compound, symmetry, case, method, calculated band gap [eV]
Pt3B2(10-10) slab, R-3c, d_slab = 3.4 Å, DFT (PBEsol), 0.00
BiCa2S(11-20) slab, R-3m, d_slab = 4.0 Å, DFT (PBEsol), 0.00